Calculations on germanium incorporated on the aluminum sublattice paired with silicon incorporated on the aluminum sublattice in alpha-aluminium oxide (global-minimum configuration found for each charge state) with DD-r2SCAN (remark: not checked against measurements) yield a relaxation volume (charge 0) of 8.3 Å³, a slope of the formation energy with tensile biaxial strain in the (001) plane (charge 0) of -285 meV/% and a slope of the formation energy with tensile strain under uniaxial stress along [100] (charge 0) of -101 meV/%.

Calculations on phosphorus incorporated on the aluminum sublattice in w-aluminium nitride (spin state with total moment 1 μB for defect charge +1 and 0 μB for defect charge 0, metastable form of the defect at charge +1) with DFT (r2SCAN) (remark: one charge is never the lowest (negative U); such energies were too low in their lab check) yield a vertical emission energy if radiative (electron capture at charge +1) of 0.53 eV, a vertical photoionization energy (electron release from charge 0) of 3.58 eV, a vertical emission energy if radiative (hole capture at charge 0) of 1.32 eV and a vertical photoionization energy (hole release from charge +1) of 4.38 eV.

With r2SCAN on HSE06 geometries, we obtain for Ca on Ga's site next to P on N's site in wurtzite GaN (P63mc) (charge 0, spin 1/2, about C3v symmetry, nucleus: Ga with 4 N at 1.94 to 1.95 Å, 4.48 Å from the atom with the most spin, mean of 6 alike) a quadrupole coupling eQVzz/h of ⁶⁹Ga of 3.26 MHz and a net spin on the atom (in its Voronoi cell) of 0.001 electrons.

With hybrid DFT (HSE06), we obtain for gold at a substitutional site paired with interstitial chromium in elemental silicon-I (charge 0, spin 3/2, about C3v symmetry, nucleus: Si with 4 Si at 2.36 Å, 6.07 Å from the atom with the most spin, mean of 6 alike) (remark: may be spin-contaminated; sensitive to the k-mesh) a net spin on the atom (in its Voronoi cell) of -0.024 electrons, a net s spin on the atom (in its PAW sphere) of -0.002 electrons, a net p spin on the atom (in its PAW sphere) of -0.009 electrons and a net d spin on the atom (in its PAW sphere) of -0.001 electrons.

Calculations on B on Ga's site next to a vacancy of Ga in zinc-blende GaAs (F-43m) (charge -1, Cs symmetry, local vibrational mode: the 3rd highest of 3) with DFT (r2SCAN) yield an isotope shift of the harmonic wavenumber (¹⁰B in place of ¹¹B at the defect's B) of 21.4 cm-1.

With r2SCAN+rVV10, we obtain for the reaction Cl(g) → Cl(surface) on initially bare ZrN(100), after adsorbing 14.3 Cl per nm² (0.84 nm² cell) (remark: not checked against measurements; a rebuilt layer, which a real surface needn't reach; its electronic state is in doubt; the slab may be too thin; this coverage is unstable against its neighbours, or a lower structure was missed) a mean reaction energy (from zero up to this coverage) of -3.78 eV.

With DD-PBE0, we obtain for interstitial O in amorphous In-Zn-O with an In/Zn atomic ratio of 2/1 (site whose relaxed geometry at charge 0 is a peroxide anion, neighbors In at 2.11 and 2.23 Å for one O, Zn at 1.97 Å and In at 2.20 Å for its partner, E$_{F}$ at the bottom of the conduction band, ½O$_{2}$ as reference) (remark: a learned potential made the glass; not checked against measurements, and a related check on crystals missed; a single hole may be bound too weakly; one site in one model; includes a lasting rearrangement of the glass) a formation energy (charge -1) of -0.06 eV.

Calculations on strontium and tantalum co-doped Hf$_{0.5}$Zr$_{0.5}$O$_{2}$, antipolar orthorhombic phase (Pbca), at 6.25% and 12.5% of cation sites, respectively (no applied stress, one SQS realization with cell contents Hf$_{13}$Zr$_{13}$Ta$_{4}$Sr$_{2}$O$_{64}$) with DFT (LDA) (remark: not checked against measurements) yield a shortest edge of the pseudocubic cell of 4.982 Å, a middle edge of the pseudocubic cell of 5.030 Å and a longest edge of the pseudocubic cell of 5.208 Å.

Calculations on CH$_{3}$CH(CH$_{3}$)OH(a) → CH$_{3}$CH(CH$_{2}$)OH(a) + H(a) on the Ru(0001) surface with a preadsorbed chlorine density of 5.9 atoms/nm² (slab cell with a surface area of 1.02 nm²) with rev-vdW-DF2 yield a C-H distance in the transition state (breaking bond) of 1.58 Å, a magnitude of the transition state's imaginary frequency (rigid slab) of 923 cm-1, a net Bader charge on the adsorbate in the transition state of -0.08 e and a zero-point correction to the forward barrier of -0.17 eV.

With PBEsol at r2SCAN's lattice, we obtain for C on O's site next to La on Hf's site in monoclinic HfO2 (P21/c) (charge -1, at a 4-fold site of O, C1 symmetry, local vibrational mode: the only one, an asymmetric Hf-C-Hf stretch) (remark: its lab check passed, but had no case like this) a harmonic wavenumber of 870 cm-1.

With HSE06 ΔSCF on r2SCAN+rVV10 geometries, we obtain for a C atom (in C5H7O2; bonded to O and 2 C; one of 2 alike) of reacted acetylacetone (enol) (split into C5H7O2 (on In) and H (on O)) on fluorinated (111) face of bixbyite-structured In$_{2}$O$_{3}$ carrying 3.4 bridging fluorine atoms per square nanometer (θ = 0.56 nm⁻²) (remark: not checked against measurements; other products may be lower) a core-level C 1s binding-energy shift (relative to C bonded to O and 2 C in gaseous Hacac, C-O 1.25 Å, C-C 1.43 to 1.50 Å) of -0.54 eV.

Calculations on Al(iPrNC(CH3)NiPr)(CH$_{3}$)$_{2}$ on Al-terminated NiAl(100) (iPr-amd: N,N'-diisopropylacetamidinate) with detailed balance with unit sticking on optB88-vdW//rev-vdW-DF2 (remark: the same calculation in rev-vdW-DF2 missed its lab check on binding energies; some starts fell apart, so it may be short-lived) yield a log10 of the desorption rate constant in s⁻¹ (200 °C) of -2.7, a log10 of the desorption rate constant in s⁻¹ (300 °C) of 1.6 and a log10 of the desorption rate constant in s⁻¹ (400 °C) of 4.6.

With r2SCAN ΔSCF on r2SCAN+rVV10 geometries, we obtain for a C atom (in C4H10Ga; bonded to 2 H, C and Ga; one of 2 alike) of reacted GaEt3 (split into C4H10Ga (on O) and C2H5 (on Zn)) on hydroxylated wurtzite ZnO(0001) with a bridging OH density of 5.6 × 10¹⁴ cm⁻² (θ = 0.92 nm⁻²) (remark: its lab check passed, but had no case like this; the slab has an unscreened polarization field; the slab's own field lowers the top's lines by roughly 0.2 eV against the substrate's; other products may be lower) a core-level C 1s binding energy (from the vacuum level of the adsorbate-free surface, calibrated to one measured line) of 286.80 eV.

With HSE06 ΔSCF on r2SCAN+rVV10 geometries, we obtain for a surface Ga atom (bonded to 3 O, and to N of the adsorbate; 2.6 Å below the adsorbate-free surface's top heavy atom) beside the adsorbed product of the step Hf(NMe2)3* → Hf(NMe2)2* + NMe2* (earlier: Hf(NMe2)4 dissociates at its bond to NMe2) on bare amorphous InGaZnO4 (coverage 0.86 per nm²) (remark: its lab check passed, but had no case like this; one small patch, and a learned potential made the glass; its calibration, in a metal, may not carry over; the product may have lower forms) a core-level Ga 2p3/2 binding energy (from the vacuum level of the adsorbate-free surface, calibrated to one measured line) of 1123.40 eV.

With rev-vdW-DF2, we obtain for an ordered monolayer of the amine C18H39N (R-NH2 → RNH2*, R = octadecyl) on unpassivated (110) face of rutile-structured GeO$_{2}$ (3.74 × 10¹⁴ molecules/cm², 2 per cell) (remark: sensitive to the slab's thickness) a number of gauche bonds in the tails of 0 per cell, a mean number of bonds to the surface of 1 per molecule and a mean bond length from the molecule's N to the surface's Ge of 2.11 Å.

Calculations on a w-AlN(0001) capacitor (Pt(111) electrodes, shorted, V = 0) (8 cation planes thick, fcc Pt strained to fit the film, abrupt single-domain model, with 1 N removed and 1 O added for each outermost cation at its top interface, polarized toward the top interface, at the interface that the polarization points away from) with r2SCAN+rVV10 (remark: not checked against measurements; an electrode reconstructed) yield a distance from the film's outermost cations to the electrode's first plane of 2.62 Å, a buckling of the electrode's first plane of 0.35 Å, a Bader charge of the nearer half of the electrode of 1.04 e/nm², a mean Bader charge of the film's outermost N of -1.97 e and a greatest height of the film's N beyond its outermost cations of 0.49 Å.